First-principles data

| Compound | Space group | Case | Functional | Remark | Result |
|---|---|---|---|---|---|
| TaRh₂Cu | P4/mmm | - | rSCAN | doubtful: it includes the strain energy of another functional's geometry | ΔHf -0.48 eV per atom |
| Sr₂ZnO₂Br₂ | C2/m | under biaxial strain of +1% in the (100) plane, other dimensions fixed | PBEsol | without LO-TO splitting | top zone-centre optical mode 683 cm-1 |
| LuTaO₄ | Cmcm | - | PBEsol | - | B0 68 GPa |
| BaSrAgBi | F4̄3m | at 6 GPa | HSE06 | doubtful: the gap is so narrow that the bands may be crossed or inverted | calculated electronic band gap 0.11 eV |
| TaWCN | Pmn2₁ | - | HSE06 | - | mean density of states in a window of roughly ±0.2 eV centred on EF 0.159 states/eV per atom |
| B₄PAsSb₂ | Amm2 | under biaxial strain of +1.5% in the (010) plane, other dimensions fixed | r2SCAN | - | energy difference ΔE with respect to the unstrained lattice 6.812 meV per atom; half-trace of the in-plane stress tensor (compression negative) 4.698 GPa |
| ordered Sr₀.₅Ca₀.₅AuP | Imm2 | - | r2SCAN | - | mean nearest-neighbour (NN) distance of calcium for a coordination number of 12 3.215 Å |
| Cd2Al2O5 | Ima2 | on the lattice of Ca2Al2O5 | HSE06 | - | calculated Eg (direct) 2.363 eV |